Simulation summary

HSE06-D3(BJ)//r2SCAN+rVV10 run on amorphous InGaZnO4 with 6.9 OH per nm², reaction O-H* + Ta(NtBu)(NEt2)3 → O-Ta(NtBu)(NEt2)2* + HNEt2 (first ligand exchange), 1.16 nm² cell (remark: r2SCAN+rVV10 missed its lab check on barriers; crowded by its periodic images; includes a rearrangement after desorption; one patch of a glass that a learned potential made) finished: ΔE‡_overall, largest rise from any state to a subsequent one, desorption step included = 0.31 eV
rev-vdW-DF2//r2SCAN+rVV10 run on Cu(100) with 1.0×10¹⁴ I/cm² on its terrace, etch step *CuI + *I → CuI2(g) (the Cu is an adatom, and takes I from the terrace), in-plane supercell area: 1.01 nm2 (remark: not checked against measurements; a higher saddle may lie on the way; its electronic state is in doubt; the open-shell product is less sure) finished: max_(i<j) (Ej − Ei) along the reaction path, including desorption = 3.77 eV